Computed values

Calculations on a triclinic Cs4MnAs2S8(010) slab [P-1] (terminated by Cs over S) with r2SCAN+rVV10 yield a sphere-integrated magnetisation of the outermost manganese atoms of 2.85 Bohr magnetons.
Calculations on the (001) surface of CrThS3 [Pnma] (ending in Th over 2 S, from the bulk band edges) with HSE06 yield an ionization potential (IP) of 4.63 eV.
With r2SCAN+rVV10, we obtain for rhombohedral Ca4Se3 [R-3m] an enthalpy of formation of -1.95 eV per atom.
Calculations on Ti on Ta's site in LiTaO3 [Pnma] with r2SCAN with HSE06 band edges yield an unpaired-spin count for q = +1 of 0.00, an unpaired-spin count for q = 0 of 1 and an unpaired-spin count for q = -1 of 0.00.